Task: estimate the DD-r2SCANH result for Al2 O7 Si2 (space group C2/m, monoclinic).
Answer: lowest direct band-to-band transition energy minus band gap in DD-r2SCANH 0.00 eV

Q: What does DD-r2SCANH give for TiO2 (space group Pn-3m)?
A: The lowest direct band-to-band transition energy minus band gap in DD-r2SCANH is 0.11 eV.